Calculated properties

Calculations on gaseous (CF3)2CO (name: hexafluoroacetone) with G0W0@ωB97X-D3(BJ)//ωB97X-D3(BJ) (remark: not checked against measurements) yield a binding energy of the occupied level numbered 16 from the HOMO, degenerate sets counted once of 39.2 eV.